pyrite-type magnesium fluoride
functional: r2SCAN meta-GGA
αe: 4.24
Eb (electron polaron): 264 meV
polaron-renormalized electron effective mass: 1.4 m0
Fröhlich α (holes): 13.6
average LO phonon energy: 58 meV

Bi4InSe7 (space group P-3m1)
functional: PBEsol + SOC
ωp (E ∥ a): 2.1 eV
ωp (E ∥ c): 1.4 eV

Zn(HSO4)2 (space group P21/c), electrons
functional: r2SCAN + SOC
Seebeck coefficient at room temperature and a carrier concentration of 1e+18 cm⁻³: -418 μV/K
Seebeck coefficient at room temperature and a carrier concentration of 1e+19 cm⁻³: -226 μV/K
Seebeck coefficient at room temperature and a carrier concentration of 1e+20 cm⁻³: -75 μV/K

trigonal AgIrO6Te (space group P-31c, trigonal)
functional: r2SCAN meta-GGA
1D u_rms(Ag) at 298 K: 0.099 Å
1D u_rms(Ir) at 298 K: 0.077 Å
1D u_rms(Te) at 298 K: 0.081 Å
1D u_rms(O) at 298 K: 0.097 Å

trigonal cesium hexachlorocerate(IV) (space group P-3m1, trigonal), at 300 kelvin
functional: r2SCAN+rVV10
median mean free path Λ of thermal energy carriers: 5.3 nm
median speed of heat-carrying phonons: 1.5 km s⁻¹
median relaxation time of heat-carrying phonons: 3.4 ps

2H delafossite cuprous aluminate
functional: r2SCAN meta-GGA
combined compliance S11 + S12 (0 K): 2.75 1/TPa
elastic compliance S13 at 0 K: -0.41 1/TPa
elastic compliance S33 at 0 K: 1.85 1/TPa

monoclinic BaFe2O14P4 (space group C2/c, monoclinic), at 600 kelvin
functional: r2SCAN+U
frequency below which phonons contribute 50% of κL: 77 cm⁻¹
frequency below which phonons contribute 90% of κL: 338 cm⁻¹

strontium vanadate chlorapatite (Sr5V3O12Cl)
functional: r2SCAN meta-GGA
maximum phonon wavenumber: 913 cm⁻¹
frequency of the uppermost LO branch as q → 0: 913 cm⁻¹
DOS-weighted average phonon frequency ωav: 336 cm⁻¹
Debye characteristic temperature from the first moment of the phonon spectrum: 644 K
largest phonon band gap: 357 cm⁻¹
zero-point vibrational energy: 62.5 meV/atom

beta-gallium(III) oxide (space group C2/m, monoclinic), O 1s level, reference: IrO2, in space group 136
functional: r2SCAN meta-GGA
VBM-referenced binding energy (BE): 528.65 eV
ΔBE: -1.35 eV
initial-state contribution to the core-level shift: -3.24 eV
screening contribution to ΔEB: 1.89 eV

orthorhombic Cu2F8Zr (space group I222, orthorhombic)
functional: r2SCAN and HSE06
remark: signs depend on the cell's orientation
e14 component of the piezoelectric stress tensor: 0.00 C m⁻²
e25 component of the piezoelectric stress tensor: -0.09 C m⁻²
e36 component of the piezoelectric stress tensor: -0.02 C m⁻²

cubic MnTe4Y2 (space group Fd-3m, cubic), at 300 kelvin
functional: r2SCAN+rVV10
median mean free path Λ of thermal energy carriers: 73 nm
median speed of heat-carrying phonons: 1.6 km s⁻¹
median relaxation time of heat-carrying phonons: 46 ps

Rb3Cu2Cl7 (space group Ccce), at 300 K
functional: r2SCAN+rVV10
100 × F_cubic/F_harmonic at classical thermal displacements: 26
percentage contribution of four-phonon processes to the scattering of heat-carrying phonons: 17
tunnelling contribution as a percentage of thermal conductivity: 29